Simulation summary

HfLiSe2 [#166] was studied in r2SCAN+rVV10, where its net moment equals 0.00 μB/atom.